According to transition-state theory on r²SCAN+rVV10, the reaction Mo(cht)(CO)3 → Mo(cht)(CO)2* + CO (Mo(cht)(CO)3 = tricarbonyl(cycloheptatriene)molybdenum) on amorphous Si3N4 with 4.3 NH2 and 4.3 NH per nm² (1.16 nm² cell, gas at 10 Pa) (remark: not checked against measurements; its edge-sharing tetrahedra may be unusually reactive; one patch of a glass that a learned potential made; the slab has a lower form) has a Arrhenius activation energy of desorption of the gaseous product (250 °C) of 0.09 eV, a log10 of the prefactor of desorption of the gaseous product in s⁻¹ (250 °C) of 13.6 and a log10 of the rate constant of desorption of the gaseous product in s⁻¹ (250 °C) of 12.8.
According to transition-state theory on rev-vdW-DF2//r²SCAN+rVV10, the reaction [C2H3O2]* + Mo(CO)6 → [C2H3O2]Mo(CO)5* + CO at a full inhibitor layer of acetic acid (bound by AcOH + OH* → C2H3O2* + H2O; 3.4 per nm²) on a-SiO2 slab with 4.1 surface OH per nm² (1.45 nm² periodic slab, gas held at 10 Pa) (remark: not checked against measurements; one patch of a glass that a learned potential made; the slab has a lower form; with estimated vibrations) has a Arrhenius activation energy of desorption of the gaseous product (250 °C) of 0.09 eV and a log10 of the rate constant of desorption of the gaseous product in s⁻¹ (250 °C) of 12.6.